Computed values

| Crystal | Symmetry | Theory | Result |
|---|---|---|---|
| La2Pd4PtGe3 | P-4m2 | DFT (r2SCAN) | Im ε_inter at ħω = 3 eV 8.1; Im ε_inter at ħω = 5 eV 7.2 |
| lanthanum nickel zinc silicide La₂Ni₃ZnSi₄ | P4̄m2 | DFT (r2SCAN) | Im ε_inter at ħω = 0.5 eV 47; Im ε_inter at ħω = 0.75 eV 30; Im ε_inter at ħω = 1 eV 28; Im ε_inter at ħω = 1.25 eV 17; Im ε_inter at ħω = 1.5 eV 14; Im ε_inter at ħω = 2 eV 14 |
| Mn-Fe-Pd compound MnFePd₆ | P4/mmm | DFT (r2SCAN) | Im ε_inter at ħω = 0.5 eV 24; Im ε_inter at ħω = 0.75 eV 34; Im ε_inter at ħω = 1 eV 41; Im ε_inter at ħω = 1.25 eV 42; Im ε_inter at ħω = 1.5 eV 38; Im ε_inter at ħω = 2 eV 19 |
| Nb-Mn-Zn compound NbMn₄Zn | F4̄3m | DFT (r2SCAN) | Im ε_inter at ħω = 0.5 eV 67; Im ε_inter at ħω = 0.75 eV 59; Im ε_inter at ħω = 1 eV 57; Im ε_inter at ħω = 1.25 eV 51; Im ε_inter at ħω = 1.5 eV 44; Im ε_inter at ħω = 2 eV 34 |
| scandium aluminum germanide Sc₂Al₃Ge | R3̄m | DFT (r2SCAN) | Im ε_inter at ħω = 3 eV 17; Im ε_inter at ħω = 5 eV 11 |
| Rh-Ga compound Rh₂Ga₉ | Pc | DFT (r2SCAN) | Im ε_inter at ħω = 3 eV 23; Im ε_inter at ħω = 5 eV 9.6 |
| ErB₂C₂ | P4/mbm | DFT (r2SCAN) | Im ε_inter at ħω = 0.5 eV 19; Im ε_inter at ħω = 0.75 eV 15; Im ε_inter at ħω = 1 eV 4.9; Im ε_inter at ħω = 1.25 eV 2.4; Im ε_inter at ħω = 1.5 eV 1.3; Im ε_inter at ħω = 2 eV 5.9 |
| Nb3InSn | P21/m | DFT (r2SCAN) | Im ε_inter at ħω = 0.5 eV 35; Im ε_inter at ħω = 0.75 eV 36; Im ε_inter at ħω = 1 eV 37; Im ε_inter at ħω = 1.25 eV 33; Im ε_inter at ħω = 1.5 eV 29; Im ε_inter at ħω = 2 eV 22 |
| Ba-Mg-Ru-In compound BaMgRuIn₂ | P4/mmm | DFT (r2SCAN) | Im ε_inter at ħω = 0.5 eV 1.3; Im ε_inter at ħω = 0.75 eV 1.6; Im ε_inter at ħω = 1 eV 2.6; Im ε_inter at ħω = 1.25 eV 7.1; Im ε_inter at ħω = 1.5 eV 11; Im ε_inter at ħω = 2 eV 15 |
| niobium vanadium boride Nb₂VB₆ | P6/mmm | DFT (r2SCAN) | Im ε_inter at ħω = 0.5 eV 119; Im ε_inter at ħω = 0.75 eV 65; Im ε_inter at ħω = 1 eV 42; Im ε_inter at ħω = 1.25 eV 30; Im ε_inter at ħω = 1.5 eV 23; Im ε_inter at ħω = 2 eV 15 |
| Sr3Zn2Bi4 | C2/m | r²SCAN+rVV10 | Im ε_inter at ħω = 0.5 eV 5.0; Im ε_inter at ħω = 0.75 eV 4.4; Im ε_inter at ħω = 1 eV 4.6; Im ε_inter at ħω = 1.25 eV 4.4; Im ε_inter at ħω = 1.5 eV 4.9; Im ε_inter at ħω = 2 eV 13 |
| NiPt | I4/mmm | DFT (r2SCAN) | Im ε_inter at ħω = 0.5 eV 138; Im ε_inter at ħω = 0.75 eV 75; Im ε_inter at ħω = 1 eV 48; Im ε_inter at ħω = 1.25 eV 38; Im ε_inter at ħω = 1.5 eV 33; Im ε_inter at ħω = 2 eV 20 |
| actinium palladium antimonide AcPdSb | P6₃/mmc | r²SCAN+rVV10 | Im ε_inter at ħω = 0.5 eV 1.4; Im ε_inter at ħω = 0.75 eV 1.3; Im ε_inter at ħω = 1 eV 1.4; Im ε_inter at ħω = 1.25 eV 6.6; Im ε_inter at ħω = 1.5 eV 29; Im ε_inter at ħω = 2 eV 19 |
| Sc-Hf-Zn compound Sc₅HfZn₄ | P4/mmm | DFT (r2SCAN) | Im ε_inter at ħω = 0.5 eV 62; Im ε_inter at ħω = 0.75 eV 20; Im ε_inter at ħω = 1 eV 18; Im ε_inter at ħω = 1.25 eV 19; Im ε_inter at ħω = 1.5 eV 17; Im ε_inter at ħω = 2 eV 14 |
| strontium tantalum oxide SrTaO₃ | Imma | DFT (r2SCAN) | Im ε_inter at ħω = 3 eV 0.41; Im ε_inter at ħω = 5 eV 0.45 |
| Y-Rh-Al compound YRh₂Al₃ | P6/mmm | DFT (r2SCAN) | Im ε_inter at ħω = 3 eV 6.1; Im ε_inter at ħω = 5 eV 8.3 |
| Ca5RhPd2 | Pbam | DFT (r2SCAN) | Im ε_inter at ħω = 3 eV 7.0; Im ε_inter at ħω = 5 eV 3.3 |
| MgIr2Ga2 | P4/mbm | DFT (r2SCAN) | Im ε_inter at ħω = 0.5 eV 34; Im ε_inter at ħω = 0.75 eV 21; Im ε_inter at ħω = 1 eV 16; Im ε_inter at ħω = 1.25 eV 19; Im ε_inter at ħω = 1.5 eV 25; Im ε_inter at ħω = 2 eV 17 |
| LaPd5Al2 | Immm | DFT (r2SCAN) | Im ε_inter at ħω = 0.5 eV 45; Im ε_inter at ħω = 0.75 eV 37; Im ε_inter at ħω = 1 eV 32; Im ε_inter at ħω = 1.25 eV 28; Im ε_inter at ħω = 1.5 eV 23; Im ε_inter at ħω = 2 eV 21 |
| Ti-Au-In compound TiAuIn | P6₃/mmc | DFT (r2SCAN) | Im ε_inter at ħω = 3 eV 14; Im ε_inter at ħω = 5 eV 8.5 |
| Sr-In-Ga compound Sr₃In₇Ga₂ | Cmmm | DFT (r2SCAN) | Im ε_inter at ħω = 3 eV 13; Im ε_inter at ħω = 5 eV 3.8 |
| LaIrAl | Pbcm | DFT (r2SCAN) | Im ε_inter at ħω = 0.5 eV 35; Im ε_inter at ħω = 0.75 eV 26; Im ε_inter at ħω = 1 eV 20; Im ε_inter at ħω = 1.25 eV 23; Im ε_inter at ħω = 1.5 eV 23; Im ε_inter at ħω = 2 eV 25 |
| Ca-Rh-Ir-Sn compound Ca₂RhIrSn₄ | Amm2 | DFT (r2SCAN) | Im ε_inter at ħω = 0.5 eV 47; Im ε_inter at ħω = 0.75 eV 28; Im ε_inter at ħω = 1 eV 18; Im ε_inter at ħω = 1.25 eV 23; Im ε_inter at ħω = 1.5 eV 18; Im ε_inter at ħω = 2 eV 14 |
| Hf4CoZn3 | P4/mmm | DFT (r2SCAN) | Im ε_inter at ħω = 3 eV 16; Im ε_inter at ħω = 5 eV 8.6 |
| calcium aluminum silicide Ca₄AlSi₃ | Pmm2 | DFT (r2SCAN) | Im ε_inter at ħω = 3 eV 12; Im ε_inter at ħω = 5 eV 6.9 |
| lanthanum nickel platinum germanide La₂NiPt₃Ge₄ | P4̄m2 | DFT (r2SCAN) | Im ε_inter at ħω = 3 eV 8.6; Im ε_inter at ħω = 5 eV 7.8 |
| Ba-Ag-Al-Sn compound Ba₂AgAl₃Sn₄ | P4̄m2 | DFT (r2SCAN) | Im ε_inter at ħω = 3 eV 18; Im ε_inter at ħω = 5 eV 4.9 |
| Y-Zr-Ir compound Y₅ZrIr₆ | Immm | DFT (r2SCAN) | Im ε_inter at ħω = 0.5 eV 73; Im ε_inter at ħω = 0.75 eV 63; Im ε_inter at ħω = 1 eV 42; Im ε_inter at ħω = 1.25 eV 28; Im ε_inter at ħω = 1.5 eV 18; Im ε_inter at ħω = 2 eV 11 |
| Ba-Ni-Pt-In compound BaNiPtIn₂ | P4/nmm | DFT (r2SCAN) | Im ε_inter at ħω = 3 eV 7.9; Im ε_inter at ħω = 5 eV 4.4 |
| nickel platinum silicide NiPt₃Si₄ | P2₁/m | DFT (r2SCAN) | Im ε_inter at ħω = 0.5 eV 37; Im ε_inter at ħω = 0.75 eV 21; Im ε_inter at ħω = 1 eV 16; Im ε_inter at ħω = 1.25 eV 12; Im ε_inter at ħω = 1.5 eV 12; Im ε_inter at ħω = 2 eV 14 |
| rhodium phosphide Rh₃P₂ | P4̄m2 | DFT (r2SCAN) | Im ε_inter at ħω = 0.5 eV 50; Im ε_inter at ħω = 0.75 eV 36; Im ε_inter at ħω = 1 eV 22; Im ε_inter at ħω = 1.25 eV 15; Im ε_inter at ħω = 1.5 eV 14; Im ε_inter at ħω = 2 eV 19 |
| Hf4GaSiC2 | P-6m2 | DFT (r2SCAN) | Im ε_inter at ħω = 0.5 eV 36; Im ε_inter at ħω = 0.75 eV 29; Im ε_inter at ħω = 1 eV 26; Im ε_inter at ħω = 1.25 eV 29; Im ε_inter at ħω = 1.5 eV 30; Im ε_inter at ħω = 2 eV 17 |